First-principles data

crystal  symmetry  case  theory  effective mass of electrons [mₑ]
pyrochlore-type lanthanum zirconium oxide  -  +4.5% uniaxial strain parallel to [001]  r2SCAN  0.94
Hg2ClI  I4mm  -  LDA (VWN)  0.32